DFT results

GdThAu2 (Pmn21) by DFT (r2SCAN) → mean Bader basin volume (Gd) 18.8 Å³, mean Bader basin volume (Th) 24.4 Å³, mean Bader basin volume (Au) 29.2 Å³
Mg$_2$NiIn$_3$ (Cmcm) by DFT (r2SCAN) → mean Bader basin volume (Mg) 7.5 Å³, mean Bader basin volume (Ni) 23.1 Å³, mean Bader basin volume (In) 30.3 Å³
BaZnBe$_2$O$_4$ (P$\bar{6}$2c) by DFT (r2SCAN) → mean Bader basin volume (Ba) 23.4 Å³, mean Bader basin volume (Zn) 14.1 Å³, mean Bader basin volume (Be) 1.4 Å³, mean Bader basin volume (O) 14.0 Å³
Zr$_2$Mn$_2$C$_3$ (C2/m) by DFT (r2SCAN) → mean Bader basin volume (Zr) 12.6 Å³, mean Bader basin volume (Mn) 11.8 Å³, mean Bader basin volume (C) 12.4 Å³
Mn$_5$NiRh$_4$ (P4/mmm) by DFT (r2SCAN) → mean Bader basin volume (Mn) 10.5 Å³, mean Bader basin volume (Ni) 14.0 Å³, mean Bader basin volume (Rh) 17.3 Å³
FeRu$_2$(CO)$_6$Cl$_6$·8H$_2$O (P$\bar{1}$) by r²SCAN+U+rVV10 → mean Bader basin volume (Fe) 9.6 Å³, mean Bader basin volume (Ru) 12.8 Å³, mean Bader basin volume (H) 2.1 Å³, mean Bader basin volume (C) 9.4 Å³, mean Bader basin volume (O) 18.2 Å³, mean Bader basin volume (Cl) 30.6 Å³
ScMgAuSn (Pmmm) by DFT (r2SCAN) → mean Bader basin volume (Sc) 11.9 Å³, mean Bader basin volume (Mg) 6.5 Å³, mean Bader basin volume (Au) 31.4 Å³, mean Bader basin volume (Sn) 30.5 Å³
Sr$_2$CrN$_3$ (Cmcm) by DFT (r2SCAN) → mean Bader basin volume (Sr) 18.2 Å³, mean Bader basin volume (Cr) 8.3 Å³, mean Bader basin volume (N) 17.6 Å³